Simulation summary

| crystal | space group | system | functional | remark | result |
|---|---|---|---|---|---|
| Zn₃STe₂ | Cc | - | r2SCAN meta-GGA | - | hole mass (harmonic mean over directions) 0.320 m_e |
| PdCo | - | (101̄0) slab, ~9 Å thick ({211} of the parent cubic lattice), outermost Pd replaced by Pt | TM | - | calculated band gap 0.0 eV |
| Sb3AsTe3 | Pm | - | rev-vdW-DF2 | - | volume 31 Å³/atom |
| BaLi₂SiSSe₃ | Cm | substitutional Cl on the Se site (site 1 of 2), substitution level 1/12 | revTPSS | - | net spin moment of the cell 1 μB; largest spin moment on one atom 0.263 μB |
| L21 AlCu₂Ti | - | - | DFT (PBEsol) | - | reflectance at 589 nm 40.57 %; refractive index at 589 nm 2.879; extinction coefficient at 589 nm 2.081; refractive index at 193 nm 1.194; extinction coefficient at 193 nm 2.426 |
| IrTiSi | P31m | neutral Ti vacancy, 27-atom host supercell | DFT (PBEsol) | doubtful: the average over energy may be far from the value at the Fermi level itself, and can even change the other way | density of states within about 0.4 eV of the Fermi level 0.571 states/eV per atom |
| NiTaSi | P6̄2m | - | HLE17 | - | density of states within about 0.4 eV of the Fermi level 0.689 states/eV per atom |
| HfTi3Si4 | Pmc21 | neutral Si vacancy (next to 2 Hf, 2 Si and 5 Ti), 32-atom cell, from the pure elements | DFT (PBEsol) | - | formation energy 3.0 eV |